DFT results

SevenNet-l3i5 (machine-learned potential) run on O7PbZr3 (P2_1/m, no. 11), fluorine incorporated on the oxygen sublattice (FO) (site 6 of 7), 1 out of 28 finished: substitution energy = 0.25 eV
vdW-DF2 run on Se10Ta4W, niobium incorporated on the tantalum sublattice (NbTa) (site 4 of 4) in a sheet, 1 out of 8 (remark: doubtful: it includes the strain energy of another functional's geometry) finished: substitution energy = -0.32 eV
optPBE-vdW run on Al13Ba7 (P-3m1, no. 164), silicon incorporated on the aluminum sublattice (SiAl) (6-fold site), 1 out of 26 (remark: doubtful: it includes the strain energy of another functional's geometry) finished: substitution energy = 0.05 eV
r2SCAN+D3(BJ)-ATM run on As3Ga5Se3 (Pmm2, no. 25), sulfur incorporated on the arsenic sublattice (SAs) (site 1 of 2), 1 out of 12 finished: substitution energy = 0.64 eV
r2SCAN run on Fe2B (I4/mcm), Ni substituting for Fe, 1 in 16 (remark: doubtful) finished: substitution energy = 0.09 eV
LDA run on Cd2Hg3S3Se2 (Imm2, no. 44), antimony incorporated on the selenium sublattice (SbSe) (site 2 of 2), 1 out of 6 (remark: doubtful: it includes the strain energy of another functional's geometry) finished: substitution energy = 1.74 eV
r2SCAN+SOC run on D022 vanadium trialuminide, arsenic incorporated on the vanadium sublattice (As_V), 1 out of 9 finished: substitution energy = 3.41 eV
vdW-DF2 run on CdHgTe2 (P3m1, no. 156), indium incorporated on the cadmium sublattice (InCd) (site 3 of 3), 1 out of 9 (remark: doubtful: it includes the strain energy of another functional's geometry) finished: substitution energy = 0.40 eV
r2SCAN run on BiLi (P4/mmm, no. 123), germanium incorporated on the bismuth sublattice (GeBi), 1 out of 16 finished: substitution energy = 0.67 eV
HSE06 run on MnAl (Pm-3m), Ag substituting for Al, 1 in 16 finished: substitution energy = 0.44 eV
vdW-DF run on C2HO2 (P21/m), Br substituting for O (site 4 of 4), 1 in 16 (remark: doubtful: it includes the strain energy of another functional's geometry) finished: substitution energy = 3.64 eV
PET-OMAD-S (machine-learned potential) run on Hf2InNTi (P4/mmm, no. 123), molybdenum incorporated on the titanium sublattice (MoTi), 1 out of 6 finished: substitution energy = 1.00 eV
PBEsol run on ScNiZn4 (Pmma), La substituting for Sc, 1 in 4 finished: substitution energy = 0.24 eV
LDA run on Pt4Ni2GeSi2 (Pm), As substituting for Si (site 2 of 2), 1 in 8 (remark: doubtful: it includes the strain energy of another functional's geometry) finished: substitution energy = 1.97 eV
r2SCAN run on Al4As4InP (R3m, no. 160), germanium incorporated on the arsenic sublattice (GeAs) (site 3 of 4), 1 out of 16 finished: substitution energy = 1.97 eV
rVV10 run on epsilon-indium(II) selenide (P-6m2, no. 187), rhenium incorporated on the indium sublattice (ReIn) (site 2 of 2), 1 out of 16 (remark: doubtful) finished: substitution energy = 3.59 eV
HSE06 run on FPRhSr (P4/nmm, no. 129), sulfur incorporated on the phosphorus sublattice (SP), 1 out of 8 (remark: doubtful: it includes the strain energy of another functional's geometry) finished: substitution energy = -0.30 eV
PET-OMat-S (machine-learned potential) run on Ru2NiCuAl4 (Cm), Co substituting for Ni, 1 in 4 finished: substitution energy = 0.16 eV
PBEsol run on AsCl6K2Tl (R3, no. 146), strontium incorporated on the potassium sublattice (SrK) (site 1 of 2), 1 out of 6 finished: substitution energy = -0.51 eV
HSE06 run on LaPdGa (P31m), Zn substituting for Ga, 1 in 9 finished: substitution energy = 0.55 eV
HSE06 run on CrMoNb6 (I4/mmm, no. 139), manganese incorporated on the chromium sublattice (MnCr), 1 out of 4 finished: substitution energy = 0.19 eV
PBEsol run on MgZn5S4Se2 (Cm), In substituting for Zn (site 4 of 5), 1 in 10 finished: substitution energy = 1.66 eV
rev-vdW-DF2 run on A15 Mo3Sn (Pm-3n, no. 223), platinum incorporated on the molybdenum sublattice (PtMo), 1 out of 24 (remark: doubtful: it includes the strain energy of another functional's geometry) finished: substitution energy = 0.46 eV
PET-OMAD-S+D3(BJ) (machine-learned potential) run on cubic trizirconium tetranitride, lead incorporated on the zirconium sublattice (PbZr), 1 out of 12 finished: substitution energy = 7.91 eV